Computed values

compound, space group, functional, volume [Å³/atom]
monoclinic ThP2O7, P21/m, r2SCAN+rVV10, 17